DFT results

formula & symmetry & system & functional & remark & calculated band gap [eV] \\
\hline
Nb4Co7Ge6 & Im-3m & - & LAK & - & 0.0 \\
AgLi2CuS2 & P-6m2 & at 4 GPa & LDA & doubtful: the gap is so narrow that the bands may be crossed or inverted & 0.1 \\